DFT results

rev-vdW-DF2 predicts that the reaction cyclo[C(CH(CH3)2)CHCHC(CH3)(O)CHCH]* → cymene* + O* on Ru(10-11) (cymene: p-cymene) has a carbon-oxygen distance in the activated complex (bond being broken) of 2.00 Å, a TS imaginary mode frequency with a frozen slab (absolute value) of 308 cm⁻¹, a Bader charge on the adsorbate in the transition state (net) of -1.03 e and a ΔZPE‡ (forward) of -0.06 eV.
rev-vdW-DF2 gives HCHO(ads) → CH2(ads) + O(ads) on the Mo(321) surface a carbon-oxygen distance in the activated complex (bond being broken) of 1.71 Å, a TS imaginary mode frequency with a frozen slab (absolute value) of 480 cm⁻¹, a Bader charge on the adsorbate in the transition state (net) of -1.24 e and a ΔZPE‡ (forward) of -0.06 eV.
rev-vdW-DF2 gives NC(O)O(ads) → NCO(ads) + O(ads) on the Cu(111) surface a carbon-oxygen distance in the activated complex (bond being broken) of 1.74 Å, a TS imaginary mode frequency with a frozen slab (absolute value) of 433 cm⁻¹, a Bader charge on the adsorbate in the transition state (net) of -1.46 e and a ΔZPE‡ (forward) of -0.04 eV.
rev-vdW-DF2 predicts that CCHCHCHCO(ads) → CCHCHCHC(ads) + O(ads) on the Rh(111) surface has a carbon-oxygen distance in the activated complex (bond being broken) of 1.89 Å, a TS imaginary mode frequency with a frozen slab (absolute value) of 479 cm⁻¹, a Bader charge on the adsorbate in the transition state (net) of -1.03 e and a ΔZPE‡ (forward) of -0.06 eV.
rev-vdW-DF2 gives COH* dissociation into OH* and C* on the Al/Co-terminated CoAl(110) surface a carbon-oxygen distance in the activated complex (bond being broken) of 1.87 Å, a TS imaginary mode frequency with a frozen slab (absolute value) of 255 cm⁻¹, a Bader charge on the adsorbate in the transition state (net) of -1.37 e and a ΔZPE‡ (forward) of -0.05 eV.
rev-vdW-DF2 gives TiN(100), N/Ti-terminated: CO* → C* + O* a carbon-oxygen distance in the activated complex (bond being broken) of 1.95 Å, a TS imaginary mode frequency with a frozen slab (absolute value) of 323 cm⁻¹, a Bader charge on the adsorbate in the transition state (net) of -0.67 e and a ΔZPE‡ (forward) of -0.04 eV.
rev-vdW-DF2 predicts that the reaction acac* → CH3CCHC(CH3)O* + O* on Al-terminated RuAl(100) (acac: acetylacetonate) has a carbon-oxygen distance in the activated complex (bond being broken) of 1.93 Å, a TS imaginary mode frequency with a frozen slab (absolute value) of 271 cm⁻¹, a Bader charge on the adsorbate in the transition state (net) of -2.58 e and a ΔZPE‡ (forward) of -0.06 eV.
rev-vdW-DF2 predicts that the reaction CH3O* → CH3* + O* on Si-terminated IrSi(011) (axes b < a < c) has a carbon-oxygen distance in the activated complex (bond being broken) of 2.04 Å, a TS imaginary mode frequency with a frozen slab (absolute value) of 502 cm⁻¹, a Bader charge on the adsorbate in the transition state (net) of -1.08 e and a ΔZPE‡ (forward) of -0.12 eV.
rev-vdW-DF2 gives CCHCHO(ads) → CHCHC(ads) + O(ads) on the Ir(111) surface a carbon-oxygen distance in the activated complex (bond being broken) of 2.19 Å, a TS imaginary mode frequency with a frozen slab (absolute value) of 303 cm⁻¹, a Bader charge on the adsorbate in the transition state (net) of -1.02 e and a ΔZPE‡ (forward) of -0.09 eV.
rev-vdW-DF2 gives acac* → CH3CCHC(CH3)O* + O* on Al/Ir-terminated IrAl(110) (acac: acetylacetonate) a carbon-oxygen distance in the activated complex (bond being broken) of 1.87 Å, a TS imaginary mode frequency with a frozen slab (absolute value) of 376 cm⁻¹, a Bader charge on the adsorbate in the transition state (net) of -2.05 e and a ΔZPE‡ (forward) of -0.06 eV.
rev-vdW-DF2 gives the reaction HCHO* → CH2* + O* on Co(0001) a carbon-oxygen distance in the activated complex (bond being broken) of 1.81 Å, a TS imaginary mode frequency with a frozen slab (absolute value) of 532 cm⁻¹, a Bader charge on the adsorbate in the transition state (net) of -0.97 e and a ΔZPE‡ (forward) of -0.06 eV.
rev-vdW-DF2 gives CCCH2CH(O)O(ads) → CCCH2CHO(ads) + O(ads) on the W(110) surface a carbon-oxygen distance in the activated complex (bond being broken) of 1.98 Å, a TS imaginary mode frequency with a frozen slab (absolute value) of 329 cm⁻¹, a Bader charge on the adsorbate in the transition state (net) of -2.62 e and a ΔZPE‡ (forward) of -0.08 eV.
rev-vdW-DF2 predicts that the decomposition CH3C(C)O* → CH3CC* + O* over MnP-structured RhSi (011), Si termination, axes b < a < c has a carbon-oxygen distance in the activated complex (bond being broken) of 2.23 Å, a TS imaginary mode frequency with a frozen slab (absolute value) of 271 cm⁻¹, a Bader charge on the adsorbate in the transition state (net) of -1.85 e and a ΔZPE‡ (forward) of -0.08 eV.
rev-vdW-DF2 gives the reaction COH* → OH* + C* on N-terminated ε-TaN(10-11) a carbon-oxygen distance in the activated complex (bond being broken) of 1.92 Å, a TS imaginary mode frequency with a frozen slab (absolute value) of 355 cm⁻¹, a Bader charge on the adsorbate in the transition state (net) of -1.43 e and a ΔZPE‡ (forward) of -0.06 eV.
rev-vdW-DF2 predicts that CH3OH(ads) → CH3(ads) + OH(ads) on mixed-terminated (Al/Rh) RhAl(110) has a carbon-oxygen distance in the activated complex (bond being broken) of 2.04 Å, a TS imaginary mode frequency with a frozen slab (absolute value) of 523 cm⁻¹, a Bader charge on the adsorbate in the transition state (net) of -0.47 e and a ΔZPE‡ (forward) of -0.16 eV.
rev-vdW-DF2 gives HCO* → CH* + O* on C49 TiSi2(021) (Si-terminated, a < c < b setting) a carbon-oxygen distance in the activated complex (bond being broken) of 1.70 Å, a TS imaginary mode frequency with a frozen slab (absolute value) of 348 cm⁻¹, a Bader charge on the adsorbate in the transition state (net) of -1.94 e and a ΔZPE‡ (forward) of -0.07 eV.
rev-vdW-DF2 gives the reaction HCO* → CH* + O* on Ni(111) a carbon-oxygen distance in the activated complex (bond being broken) of 1.78 Å, a TS imaginary mode frequency with a frozen slab (absolute value) of 532 cm⁻¹, a Bader charge on the adsorbate in the transition state (net) of -0.92 e and a ΔZPE‡ (forward) of -0.04 eV.
rev-vdW-DF2 predicts that the reaction CO* → C* + O* on Al-terminated θ-CuAl2(001) has a carbon-oxygen distance in the activated complex (bond being broken) of 1.87 Å, a TS imaginary mode frequency with a frozen slab (absolute value) of 315 cm⁻¹, a Bader charge on the adsorbate in the transition state (net) of -3.04 e and a ΔZPE‡ (forward) of -0.04 eV.
rev-vdW-DF2 gives the surface reaction CHOH_ads → CH_ads + OH_ads on Mo3Si(110), Si termination a carbon-oxygen distance in the activated complex (bond being broken) of 1.97 Å, a TS imaginary mode frequency with a frozen slab (absolute value) of 382 cm⁻¹, a Bader charge on the adsorbate in the transition state (net) of -1.31 e and a ΔZPE‡ (forward) of -0.08 eV.
rev-vdW-DF2 gives cleavage of oxygen from surface-bound HCHO, with CH2 and O both staying adsorbed, on NiSi2(111) terminated by silicon a carbon-oxygen distance in the activated complex (bond being broken) of 2.17 Å, a TS imaginary mode frequency with a frozen slab (absolute value) of 299 cm⁻¹, a Bader charge on the adsorbate in the transition state (net) of -1.79 e and a ΔZPE‡ (forward) of -0.09 eV.
rev-vdW-DF2 predicts that the reaction CO* → C* + O* on Si-terminated tetragonal MoSi2(112) (remark: the surface itself rearranges) has a carbon-oxygen distance in the activated complex (bond being broken) of 1.83 Å, a TS imaginary mode frequency with a frozen slab (absolute value) of 429 cm⁻¹, a Bader charge on the adsorbate in the transition state (net) of -2.65 e and a ΔZPE‡ (forward) of -0.06 eV.